We ran r²SCAN on PBEsol geometries on randomly placed Al vacancies in CoAl in Pm-3m (2.8 per 100 lattice sites, or 6% of the Al sites, begun with parallel moments) (remark: this functional tends to overestimate metals' moments) and found that its average magnitude of the atomic magnetic moments is 0.01 μ_B and its largest local magnetic moment magnitude is 1.39 μ_B.